DFT results

compound	space group	system	functional	calculated bandgap energy [eV]
TiBaPN	#129	-	HSE	0.00
(100)-oriented intermetallic Ag4ZnIn2 surface	#12	11.9 Å thin film	HSE12s	0.00
intermetallic TiAu9	#12	-	HSEsol	0.00
IrRhIn2	Fm-3m	-	r²SCAN	0.00
CuBiSF2	Cmcm	(110) surface, 3.7 Å film	r2SCAN+SOC	2.26
scandium telluride (Sc2Te3)	#70	-	TASK	0.78
Mg2NbSb3	Cmcm	-	HSE12s	0.00
barium zinc bismuth antimonide (Ba4Zn2BiSb3)	#8	-	vdW-DF-cx	0.19
intermetallic Ru3Ir8	#12	-	HSE	0.00
ScAuSn	-	(10-10) film, about 8 Å thick (on the ordered crystal's own axes), with Cu for the outermost Au	r²SCAN	0.00
LaAuCu2	R3m	(11-20) surface, 8.6 Å film	r²SCAN	0.00
palladium germanide (Pd2Ge3)	#62	(001) slab, 12.6 Å thin film	HSE	0.00